Simulation summary

Ti3MoN4 (space group Pmmm, No. 47) / PBEsol / bulk modulus 318 GPa
KIrTe2 (space group P-3m1) / optB88-vdW / bulk modulus 50 GPa
ordered PbS0.25Se0.75 (space group P4/mmm, No. 123) / PBEsol / bulk modulus 55 GPa
ZrTeHI (space group R3m, No. 160) / rVV10 / bulk modulus 38 GPa
PbGe9 (space group I-4m2, No. 119) / PBEsol / bulk modulus 60 GPa
In4I2BrCl (space group Cm) / PBEsol / bulk modulus 15 GPa
Ni3Pt3Co3W2Mn (space group P-1, No. 2) / MACE-MPA-0 (machine-learned potential) / bulk modulus 232 GPa
Sr2Ni3 (space group Immm) / PET-OMat-S (machine-learned potential) / bulk modulus 51 GPa
Li2H6S3O (space group Cm, No. 8) / rVV10 / bulk modulus 13 GPa
Ti2TaCu3 (space group Pmmm) / PBEsol / bulk modulus 156 GPa
NiZrSi4 (space group R-3m, No. 166) / PBEsol / bulk modulus 141 GPa
Ti3S3Se2Te (space group P3m1, No. 156) / r²SCAN+rVV10 / bulk modulus 37 GPa
RhVNb2 (space group P4/mmm, No. 123) / PBEsol / bulk modulus 217 GPa
AuPd2La (space group P4/mmm, No. 123) / HSE06 / bulk modulus 107 GPa
Hf3CO2 (space group I4/mmm, No. 139) / SevenNet-l3i5 (machine-learned potential) / bulk modulus 264 GPa
AgPd3Ni (space group C2/c, No. 15) / EAM (force field) / bulk modulus 168 GPa
Ag8Au3Cu (space group C2/m, No. 12) / EAM (force field) / bulk modulus 122 GPa
CdRu3SiGe (space group I4/mmm, No. 139) / r2SCAN / bulk modulus 201 GPa
Pb2Ag2ScCa (space group P-3m1, No. 164) / PET-OMat-S (machine-learned potential) / bulk modulus 46 GPa
Ga3CuAgLa (space group P-6m2, No. 187) / PET-MAD-S 1.6 (machine-learned potential) / bulk modulus 69 GPa
PdZrSi (space group P-6m2, No. 187) / PBEsol / bulk modulus 167 GPa
Co4VTiTa6 (space group Amm2, No. 38) / PBEsol / bulk modulus 226 GPa
TaRbSe2 (space group P-6m2, No. 187) / PBEsol / bulk modulus 66 GPa
RuLa3Sb (space group Pm-3m, No. 221) / HSE06 / bulk modulus 56 GPa